Computed values

According to r2SCAN+rVV10, Sc1 Te2 Zr1 [No. 164] has a volume of 24.4 Å³ per atom.